Simulation summary

We ran DFT (r2SCAN) on Mn5Co24 (I-43m) and found that its mean atomic volume is 11.4 Å³ per atom. When MgPt5 (Cmmm) is calculated with DFT (r2SCAN), the mean atomic volume is 15.2 Å³ per atom. We ran DFT (r2SCAN) on SrMn4O8 (C2/m) and found that its mean atomic volume is 13.7 Å³ per atom. When Sr2AuBi (Fm-3m) is calculated with DFT (r2SCAN), the mean atomic volume is 31.6 Å³ per atom.